DFT (LDA) run on TaSSe (P63mc) finished: density of states within about 0.2 eV of the Fermi level = 0.763 states/eV per atom
DFT (r2SCAN) run on pyrite-type PtSb2 (#205), (001) face, d_slab = 13.1 Å finished: theoretical band gap = 0.15 eV [experimental value: bulk PtSb2 (Pa-3): band gap 0.11 eV (single crystal, thermal gap, from intrinsic region 120-300 K, resistivity vs temperature)]